DFT results

* NbOI2 monolayer (NbOI2 structure type), at -2% strain along the halogen-bridged axis with the other axis held, uniform polarization reversal at fixed lattice, s is the path length over all atoms: r2SCAN+rVV10 (remark: not checked against measurements) energy relative to the start at s = 0.04 Å 1.9 meV per 8-atom cell, energy relative to the start at s = 0.07 Å 6.8 meV per 8-atom cell, energy relative to the start at s = 0.12 Å 11.9 meV per 8-atom cell, energy relative to the start at s = 0.18 Å 6.5 meV per 8-atom cell, energy relative to the start at s = 0.23 Å 3.7 meV per 8-atom cell